DFT results

With r²SCAN+rVV10, we obtain for monoclinic Na2YSbSe4 (space group P2/m, no. 10) a ΔH_f of -1.4 eV per atom.
With r²SCAN + SOC, we obtain for tetragonal SrPd2S3 (space group P41212, no. 92) a r2SCAN-calculated gap including spin-orbit effects of 1.11 eV.
Calculations on orthorhombic Ag2Nb3AsS6 (space group Amm2, no. 38) with r²SCAN yield a density of states at the Fermi energy of 0.58 per eV per atom.
Calculations on tetragonal Pd4CuAgAu2 (space group P4/mmm, no. 123) with r²SCAN yield an unscreened plasma energy of the conduction electrons of 5.67 eV, a minimum principal-axis bare plasma energy ħω_p,min of 5.58 eV, a negative of the ratio of the real to the imaginary part of the permittivity at 633 nm of 0.49, a solar absorptivity of the opaque material of 34 %, a visible light transmittance of a 10 nm film of 30 % and a hyperbolic bandwidth of 0.00 eV.
Calculations on orthorhombic Ti4CAs2 (space group Pbam, no. 55) with r²SCAN yield a ΔH_f of -1.0 eV per atom.
With r²SCAN, we obtain for cubic NpSi3 (space group Pm-3m, no. 221) an absorption cross section per unit volume of a small sphere in water from 400 to 700 nm of 10 μm²/μm³ and an absorption cross section per unit volume of a small sphere in water from 700 to 1350 nm of 2.0 μm²/μm³.
With r²SCAN, we obtain for Mg3NiIn3Ge2 (space group P-62m) a 450 nm reflectance of 59 %, a 550 nm reflectance of 65 %, a 633 nm reflectance of 66 % and a 650 nm reflectance of 67 %.
Calculations on CaNiPtSi2 (space group I-4m2) with r²SCAN yield a CIELAB lightness of 73, a CIE a* of 6, a CIELAB yellow-blue coordinate b* of 10 and a chroma C* of 12.
With r²SCAN, we obtain for NaErP2S6 (space group P-1) an effective mass m_n* for electrons 7° away from [01−1] of 0.63 m₀, an effective mass m_n* for electrons 10° away from [1−1−1] of 1.6 m₀ and an effective mass m_n* for electrons 23° away from [111] of 1.8 m₀.
With HSE06, we obtain for tetragonal GdSb2O4I (space group P4/mmm, no. 123) a computed E_g of 1.4 eV.
With r²SCAN, we obtain for hexagonal La6PdAl2 (space group P-62m, no. 189) (remark: metallic, and in good metals electrons carry most of the heat) a bulk modulus divided by modulus of rigidity of 1.95, a speed of sound (longitudinal) of 3.10 km/s, a speed of sound (transverse waves) of 1.71 km/s, a mean sound speed of 1.91 km/s, a Debye temp. of 182 K and a minimum lattice thermal conductivity κ_min of 0.37 W/m-K.
With r²SCAN, we obtain for monoclinic BaVS3 (barium vanadium sulfide) (space group Cc, no. 9) an E_VBM − E_VBM(opposite spin) of 0.76 eV and a conduction band edge splitting ΔE_c between spin channels of 0.19 eV.
With r²SCAN, we obtain for tetragonal Mg4PtCu (space group I422, no. 97) a magnitude of e²qQ/h at the Cu site of 40.9 MHz and a highest Cu NQR frequency of 20.4 MHz.
Calculations on cubic FeScF6 (space group Fm-3m, no. 225) with r²SCAN+U yield a ΔH_f of -3.4 eV per atom.
With r²SCAN, we obtain for TlSe-type KInS2 (space group I4/mcm, no. 140) an average volume of potassium atoms by Bader partitioning of 20.1 Å^3, an average volume of indium atoms by Bader partitioning of 18.3 Å^3 and an average volume of sulfur atoms by Bader partitioning of 32.0 Å^3.
Calculations on triclinic FeGeF6 (space group P-1, no. 2) with r²SCAN+U yield a per-atom electron population of the occupied Fe(3d) states of 6.1, an iron 3d band centre (filled states only, valence band top at zero) of -3.28 eV, a per-atom electron population of the occupied Ge(4s) states of 0.5, a germanium 4s band centre (filled states only, valence band top at zero) of -10.37 eV, a per-atom electron population of the occupied Ge(4p) states of 0.7 and a germanium 4p band centre (filled states only, valence band top at zero) of -7.51 eV.
With r²SCAN, we obtain for La2CuGa3Al4 (space group P-4m2) a real part of the relative permittivity at 633 nm of -2.0 and an ε″(633 nm) of 28.
Calculations on triclinic Cr(PO4)(OH) (space group P-1, no. 2) with r²SCAN+U yield a per-atom electron population of the occupied O(2p) states of 4.9 and an oxygen 2p band centre (filled states only, Fermi level at zero) of -3.63 eV.
With r²SCAN, we obtain for orthorhombic Pd3BiSe (space group Imma, no. 74) a real part of the relative permittivity at 633 nm of -6.8 and an ε″(633 nm) of 17.
Calculations on tetragonal ScMgZr2O (space group P4/mmm, no. 123) with r²SCAN yield an unscreened plasma frequency of 3.48 eV, a Fermi velocity v_F (rms) of 3.90 ×10⁵ m/s, a λ × ρ_0 of 17.3 ×10⁻¹⁶ Ω m², a ħω_p,min of 3.18 eV, a maximum plasma frequency of 4.01 eV and a figure of merit ρλ along the optimal transport axis of 13.2 ×10⁻¹⁶ Ω m².
With r²SCAN+U, we obtain for orthorhombic Na2PbNiF8 (space group Cmmm, no. 65) an a-axis electron effective mass of 0.91 m₀, an electron effective mass along [001] of 1.3 m₀ and an electron effective mass along b of 1.5 m₀.
With r²SCAN, we obtain for tetragonal Zr6AlSn (space group P4/mmm, no. 123) a per-atom electron population of the occupied Zr(4d) states of 3.1, a zirconium 4d band centre (filled states only, Fermi level at zero) of -1.57 eV, a per-atom electron population of the occupied Al(3p) states of 2.4, an aluminum 3p band centre (filled states only, Fermi level at zero) of -2.31 eV, a per-atom electron population of the occupied Sn(5s) states of 1.3 and a tin 5s band centre (filled states only, Fermi level at zero) of -8.23 eV.
With r²SCAN, we obtain for hexagonal LaTiSi3 (space group P63/mmc, no. 194) a bulk modulus K of 105 GPa.
Calculations on monoclinic Pt2Ag5 (space group C2/m, no. 12) with r²SCAN yield a resistivity × MFP, worst axis of 16.8 ×10⁻¹⁶ Ω m².
Calculations on monoclinic TaIrSi (space group P21/m, no. 11) with r²SCAN yield an average Ta Bader charge of 1.42 e, an average Ir Bader charge of -1.74 e and an average Si Bader charge of 0.32 e.
With r²SCAN, we obtain for orthorhombic SrScPd2Al4 (space group Amm2, no. 38) an absorptive part of the interband relative permittivity at 0.5 eV of 83, an absorptive part of the interband relative permittivity at 0.75 eV of 40, an absorptive part of the interband relative permittivity at 1 eV of 28, an absorptive part of the interband relative permittivity at 1.25 eV of 21, an absorptive part of the interband relative permittivity at 1.5 eV of 20 and an absorptive part of the interband relative permittivity at 2 eV of 18.
Calculations on orthorhombic Nb3NiB7 (space group Cmcm, no. 63) with r²SCAN yield a per-atom electron population of the occupied Nb(4d) states of 4.1, a niobium 4d band centre (filled states only, Fermi level at zero) of -4.25 eV, a per-atom electron population of the occupied Ni(3d) states of 8.7, a nickel 3d band centre (filled states only, Fermi level at zero) of -3.39 eV, a per-atom electron population of the occupied B(2p) states of 2.5 and a boron 2p band centre (filled states only, Fermi level at zero) of -6.00 eV.
Calculations on tetragonal Ba2LaPd4Sn3 (space group P-4m2, no. 115) with r²SCAN yield a minimum palladium–tin bond distance d_min of 2.71 Å, a minimum lanthanum–palladium bond distance d_min of 2.90 Å and a minimum barium–palladium bond distance d_min of 3.51 Å.
With HSE06, we obtain for tetragonal RbNaPa2S5 (space group I4/mcm, no. 140) a size of the largest magnetic moment inside any protactinium atomic sphere of 0.85 Bohr magnetons.
Calculations on cubic Mg3Ni2Ga (space group Fd-3m, no. 227) with r²SCAN yield a principal EFG component V_zz at the Mg site of -1.36 ×10²¹ V/m², an EFG asymmetry parameter η at the Mg site of 0.42, a magnitude of e²qQ/h at the Mg site of 6.54 MHz, a highest Mg NQR frequency of 1.90 MHz, a principal EFG component V_zz at the Ni site of -2.40 ×10²¹ V/m² and an EFG asymmetry parameter η at the Ni site of 0.00.
Calculations on tetragonal CoRh5Zn4 (space group P4/mmm, no. 123) with r²SCAN yield a volume per atom of 13 Å³/atom.
With GW (G0W0 from r²SCAN), we obtain for trigonal LaNb7O19 (space group P321, no. 150) a computed smallest direct band-gap energy E_g,dir of 3.81 eV, a quasiparticle weight at the valence band maximum of 0.75, a quasiparticle weight at the conduction band minimum of 0.78, a computed fundamental gap including spin–orbit effects of 3.64 eV and a computed lowest direct energy gap with spin–orbit effects of 3.81 eV.